ordered Mg0.5Hg0.5S [I-42d, #122] by DFT-r2SCAN → formation energy -0.9 eV/atom
IrBi2 [P2_1/c, #14], (010) surface plane by DFT-r2SCAN → surface energy γ 0.8 J m-2
NaSr4SnSe2S2 [P2/c, #13], neutral selenium monovacancy (V_Se) by DFT-r2SCAN → change in net magnetic moment per vacancy 0.00 μ_B
RbHTe2O6F2 [P1, #1] by r2SCAN+rVV10 → calculated bandgap energy 3.2 eV
Zn2BeWN4 [I-4, #82], (123) surface plane by DFT-r2SCAN (remark: may be polar) → surface energy γ 1.8 J m-2
CsHfVO5 [Pna21] by DFT-r2SCAN → total magnetic moment per atom 0.0 μ_B/atom
Cu2AlBTe4 [I-4] by DFT-HSE06 → calculated bandgap energy 2.0 eV
Cs2Mg2RhSb3O12 [P-1, #2] by DFT-r2SCAN → formation energy -1.9 eV/atom
ZnInGaSnN4 [P-42_1m, #113] by DFT-r2SCAN → mass density 6.57 g/cm^3, formation energy ΔE_cp relative to the most competing phases 34 meV per atom, cohesive energy 3.84 eV/atom
Ag2CdSiTeSe3 [Cm, #8] by r2SCANh → calculated E_g (direct) 1.30 eV, mass density 5.54 g/cm^3, formation energy ΔE_cp relative to the most competing phases 45 meV per atom
Pb2Sc5Zr2N6 [P63/mmc] by r2SCAN+rVV10 → G 96 GPa, E-modulus 232 GPa
HgIr2Se4 [P2/m] by DFT-r2SCAN → total magnetic moment per atom 0.0 μ_B/atom
TlInTeO6 [P4_2nm, #102], (100) surface plane by r2SCAN+rVV10 → surface energy γ 1.2 J m-2
Hf2TaSe6 [P-31m] by r2SCAN+D4 → cell volume per atom 24 Å3/atom
Li2Ca11Mg21Ga2O36 [P3m1, #156] by PBE0 → total magnetic moment per atom 0.0 μ_B/atom
CsLaTe4 [P4/nbm, #125], elements: metals by r2SCAN+rVV10 → minimum swap energy ΔE_swap over pairs of unlike atoms 2.86 eV
WAl4 [Cm, #8], (021) surface plane by the study of adsorption in HSE06+D4 (starting from r2SCAN's structures) → HSE06-D4 E_ad of O -2.21 eV
Ti7V2PbSnC8 [P3m1, #156] by DFT-r2SCAN → cell volume per atom 12 Å3/atom
Cu5Zr12N18 [P-62m, #189] by DFT-r2SCAN (remark: the magnetic order is undecided) → total magnetic moment per atom 0.0 μ_B/atom
BaHgO2 [R-3m, #166] by DFT-HSE06 → calculated bandgap energy 4.0 eV
Ni4B3 [Pnma, #62] by DFT-PBEsol → mass density 7.77 g/cm^3, formation energy ΔE_cp relative to the most competing phases -20 meV per atom, total DOS at the Fermi energy 0.41 per eV per atom; vs measured: density 7.55 g/cm³ (o-Ni4B3, orthorhombic)
ThNi2Ir3 [P6/mmm, #191] by DFT-r2SCAN → formation energy -0.6 eV/atom
RaB2O4 [R-3c, #167] by r2SCAN+rVV10 → calculated bandgap energy 4.6 eV
Cr2CN [P-6m2, #187] by DFT-r2SCAN → formation energy -0.3 eV/atom
BaSb2Te4 [Cmcm, #63], (110) surface plane by r2SCAN+rVV10 → surface energy γ 0.4 J m-2
rocksalt calcium selenide by DFT-r2SCAN → formation energy -2.3 eV/atom; vs measured: formation enthalpy -383.1 kJ/mol, or -1.985 eV/atom (powder, 298.15 K, recalculated from old calorimetry, sample of doubtful quality, solution calorimetry)
LiCaAlN2 [P-1, #2] by DFT-r2SCAN → bulk elastic modulus 118 GPa
Y5Ge3C [P6_3/mcm, #193], (11-20) surface plane by DFT-PBEsol → work function Φ 3.9 eV
Li3Zn4NbS8 [P2, #3] by DFT-r2SCAN → bulk elastic modulus 41 GPa
cesium tetrafluoroaluminate (CsAlF4) [P4/mbm, #127] by GW (G0W0 from r2SCAN) → calculated bandgap energy 12.1 eV
LaPt2B [P4/nmm, #129] by DFT-r2SCAN → formation energy -0.8 eV/atom
H3P5O9 [P-1], no spin by DFT-r2SCAN → formation energy -1.6 eV/atom